We ran r²SCAN on Zr2HfSSe5 (space group P3m1) (remark: doubtful: it includes the strain energy of another functional's geometry) and found that its ΔE_f is -1.61 eV/atom.

When PbFCl-type LaSF is calculated with LDA, the ΔE_f is -3.33 eV/atom.

We ran MACE-MPA-0 (machine-learned potential) on ZnRuLi2C6N6 (space group Fm-3m) and found that its ΔE_f is 0.06 eV/atom.

We ran LDA on In4S4TeSe (space group Imm2) (remark: doubtful: it includes the strain energy of another functional's geometry) and found that its ΔE_f is -0.50 eV/atom.

We ran r2SCAN+rVV10 on Hf3TiPd2 (space group P4mm) and found that its ΔE_f is -0.50 eV/atom.

We ran AM05 on ScYC (space group P2/m) and found that its ΔE_f is -0.36 eV/atom.

We ran PBEsol on LaPdNiP2 (space group I-4m2) and found that its ΔE_f is -1.04 eV/atom.

When Ag2SrGeSi (space group I4mm) is calculated with HSE06 (remark: doubtful: it includes the strain energy of another functional's geometry), the ΔE_f is -0.30 eV/atom.

We ran r²SCAN on WMo2Cr (space group P4/mmm) and found that its ΔE_f is 0.13 eV/atom.

We ran r²SCAN on Pb2Cd2SeTe3 (space group R3m) and found that its ΔE_f is -0.46 eV/atom.

We ran r2SCAN+D3(BJ)-ATM on Lu2Ac2TeS5 (space group Amm2) and found that its ΔE_f is -2.37 eV/atom.

When Zn2GeO4 (space group Imma) is calculated with HSE06, the ΔE_f is -1.59 eV/atom.

We ran MS0 on Au3Rb2CsSb2 (space group R-3m) and found that its ΔE_f is -0.54 eV/atom.

We ran HSE06 on AuScSr2O6 (space group Fm-3m) and found that its ΔE_f is -2.08 eV/atom.

We ran BLYP on VCu2NaSe4 (space group P-42m) and found that its ΔE_f is -0.70 eV/atom.

When Rh2MoMg (space group P4/mmm) is calculated with TM, the ΔE_f is -0.29 eV/atom.